monoclinic ordered Sn0.25Ge0.75S0.5Te0.125Se0.375 (No. 8) was studied in LDA (remark: doubtful: it includes the strain energy of another functional's geometry), where its energy of mixing from SnGe3S2Se2 and SnGe3S2Te2 in the R3m structure equals 5.821 meV/atom.
monoclinic ordered Sn0.25Ge0.75S0.5Te0.375Se0.125 (No. 8) was studied in LDA (remark: doubtful: it includes the strain energy of another functional's geometry), where its energy of mixing from SnGe3S2Se2 and SnGe3S2Te2 in the R3m structure equals 3.161 meV/atom.